DFT results

1. ZnCoB (#129): r²SCAN average DOS within approximately ±0.2 eV of the Fermi level 0.207 states/eV per atom, ħω_p (directional average) 4.036 eV, ħω_p,ab 4.367 eV, ħω_p,c 3.274 eV, ⟨ρλ⟩ (orientational average) 18.24 10⁻¹⁶ Ω m², basal-plane ρλ 16.54 10⁻¹⁶ Ω m²
2. AgIn2 (#123): optB88-vdW average DOS within approximately ±0.2 eV of the Fermi level 0.358 states/eV per atom